Formula & Space group & Functional & Plasma frequency ω$_{p}$ [eV] & Fermi-surface rms average of v$_{F}$ [×10⁵ m/s] & ρ·λ [×10⁻¹⁶ Ω m²] & Minimum unscreened plasma frequency [eV] & ω$_{p}$,max [eV] & Product of resistivity and electron mean free path along the most favourable axis [×10⁻¹⁶ Ω m²] \\
\hline
ErNi2B2 & C2/c & r²SCAN & 3.50 & 3.45 & 15.4 & 2.66 & 4.06 & 12.1 \\